crystal	space group	system	theory	remark	result
ordered Zn<sub>0.5</sub>Cd<sub>0.5</sub>KF<sub>3</sub>	P4/mmm, tetragonal	at 3 GPa	HSE06	-	computed band gap 5.15 eV
RbBe4As2P	C2/m	-	SevenNet-0 (machine-learned potential)	-	bulk modulus 44 GPa
ordered Ge<sub>0.5</sub>Sn<sub>0.5</sub>S<sub>0.5</sub>Te<sub>0.5</sub>	R3m, rhombohedral	-	r²SCAN	-	electron effective mass 0.28 electron masses
ZrVS4	P-3m1	-	HSE06+D3(BJ)	-	magnetic moment 0.17 μB per atom
SrIn<sub>4</sub>As<sub>2</sub>	C2/m, monoclinic	-	WC	-	computed band gap 0.00 eV
Hf<sub>2</sub>GaN	R-3m, rhombohedral	-1.5% uniaxial strain along [11-20]	PBEsol	-	computed band gap 0.00 eV
PbO2	Pnma	-	HSE06	doubtful	computed smallest direct gap 0.617 eV
Zr<sub>3</sub>Pd<sub>2</sub>Cu	Cmmm, orthorhombic	on the lattice of Zr3Co2Cu	r²SCAN	-	density of states within about 0.2 eV of the Fermi level 1.012 states/eV per atom
Zr4HfCrN6	C2/m	-	HSE06	-	formation energy -1.35 eV per atom
Cd5Mg2Te7	R3m	-2.4% uniaxial strain along [0001], other dimensions held	PET-OMat-S (machine-learned potential)	-	energy relative to the unstrained cell 3.748 meV/atom; uniaxial stress, positive in tension -1.414 GPa
Co<sub>2</sub>IrSi<sub>2</sub>	P3m1, trigonal	-	PBEsol	-	magnetic moment 0.18 μB per atom
ordered CdS<sub>0.5</sub>Se<sub>0.25</sub>Te<sub>0.25</sub>	P3m1, trigonal	-1% uniaxial strain along [0001]	AM05	doubtful: so small a gap may close between the k-points	computed band gap 0.07 eV
RbBrI<sub>6</sub>	R-3m, rhombohedral	-	r²SCAN	-	volume 49.4 Å³ per atom
Zr4CoSe8	C2/m	-	HSE06	-	magnetic moment 0.15 μB per atom
BaLu<sub>2</sub>PdO<sub>5</sub>	P4/mbm, tetragonal	on the lattice of BaLa2PdO5	r²SCAN	-	onset of strong absorption (10 per μm) 3.243 eV; reflectance at 589 nm 18.75 %; refractive index at 589 nm 2.527; extinction coefficient at 589 nm 0.029; refractive index at 193 nm 2.019; extinction coefficient at 193 nm 1.060
ordered MnPd<sub>2</sub>Si<sub>0.5</sub>Ge<sub>0.5</sub>	Amm2, orthorhombic	spins alternating (100) planes	PBEsol	-	magnetic moment 0.01 μB per atom